compound; space group; case; theory; remark; result
(310) Cu3TaTe4 surface; P-43m; -; r2SCAN meta-GGA; may be polar; surface energy 0.55 J/m2
Cr3LiO8; Pnnm; -; r2SCAN+U; -; "density 3.46 g/cm³; energy above competing phases -13 meV/atom"
(102) Ag2CuSbSe4 surface; I-42m; -; r2SCAN+rVV10; -; surface energy 0.38 J/m2
Ba2GaInO5; Imma; -; HSE06 with spin-orbit coupling where it matters, over all directions; -; electron effective mass 0.29 m_e
Cu28La3LuO48; Fm-3; -; r2SCAN+U; -; volume 9.7 Å³/atom
(110) AgHf2Re surface; Fm-3m; slab: large; the study of adsorption in BEEF-vdW (on RPBE's structures); -; "spread of the adsorption energy of H over BEEF-vdW's ensemble 0.05 eV; spread of the adsorption energy of OH over BEEF-vdW's ensemble 0.23 eV; spread of the adsorption energy of H less that of OH over BEEF-vdW's ensemble 0.24 eV"
(10-2) C6H8N4S surface; P21/c; -; r2SCAN+rVV10; -; ionization potential 4.82 eV
Ca7Ge6; Pnma; -; r2SCAN meta-GGA; -; "shear modulus 32 GPa; Young's modulus 77 GPa"